formula, space group, system, functional, result, measured
Co, Fm-3m, spins ferromagnetic, r2SCAN, unit-cell parameter a 3.511 Å; ρ 9.042 g cm⁻³; average distance from each atom to its closest neighbor 2.483 Å, "Co (cubic, Fm-3m): a = 3.561 Å; Co (fcc, Fm-3m): density 8.8 g/cm³ (298 K)"
In₅Sc₃N₈, "Cmm2, no. 35", (010)-plane biaxial strain: -1.5%, PBEsol, unit-cell parameter a 6.891 Å; b-axis lattice constant 7.099 Å; lattice constant c 9.656 Å; ρ 5.773 g cm⁻³; average distance from each atom to its closest neighbor 2.109 Å; shortest N–neighbor distance in the first coordination shell 2.077 Å, -
W₂MoVS₈, "Pmm2, no. 25", (010)-plane biaxial strain: +1.5%, PBE+D3(BJ), unit-cell parameter a 3.198 Å; b-axis lattice constant 11.86 Å; lattice constant c 5.543 Å; ρ 6.092 g cm⁻³; average distance from each atom to its closest neighbor 2.388 Å; shortest W–neighbor distance in the first coordination shell 2.392 Å, -
Li3N, P6/mmm, -, PBE, unit-cell parameter a 3.634 Å; lattice constant c 3.869 Å; ρ 1.307 g cm⁻³; average distance from each atom to its closest neighbor 2.016 Å, "a = 3.66, c = 3.89 Å (P6/mmm), density 1.27 g/cm³"
Fe5Co4Pd, P4/mmm, -, PBE, unit-cell parameter a 2.797 Å; lattice constant c 15.29 Å; ρ 8.621 g cm⁻³; average distance from each atom to its closest neighbor 2.476 Å; shortest Pd–neighbor distance in the first coordination shell 2.690 Å; d_max from Pd to its first coordination shell 2.797 Å, -
TaNb₃Co₈, "P4̄m2, no. 115", -, LDA, unit-cell parameter a 4.659 Å; lattice constant c 6.587 Å; ρ 10.82 g cm⁻³; average distance from each atom to its closest neighbor 2.458 Å; shortest Ta–neighbor distance in the first coordination shell 2.726 Å; d_max from Ta to its first coordination shell 2.859 Å, -
YSc2In2N5, I4mm, -, r2SCAN, unit-cell parameter a 3.300 Å; lattice constant c 23.27 Å; ρ 6.273 g cm⁻³; average distance from each atom to its closest neighbor 2.275 Å, -
Sr₂TiNbO₆, "P4/mmm, no. 123", (110)-plane biaxial strain: -1.6%, PBEsol, unit-cell parameter a 3.956 Å; lattice constant c 7.789 Å; ρ 5.613 g cm⁻³; average distance from each atom to its closest neighbor 2.106 Å; shortest Ti–neighbor distance in the first coordination shell 1.930 Å; d_max from Ti to its first coordination shell 1.978 Å, -